DFT results

With r2SCAN, we obtain for Be2PN3 (space group Cmc21) a hole-polaron mass m_pol of 1.4 mₑ. Calculations on monoclinic Cs2GeSe4 (space group C2/m, #12) with r2SCAN+rVV10 and r2SCAN yield a hole-polaron mass m_pol of 2.1 mₑ. With r2SCAN+rVV10 and r2SCAN, we obtain for KPrSiSe4 (space group P21) a hole-polaron mass m_pol of 1.6 mₑ. With r2SCAN+rVV10 and r2SCAN, we obtain for cubic Ca4As2Te (space group Fd-3m, #227) a hole-polaron mass m_pol of 4.7 mₑ.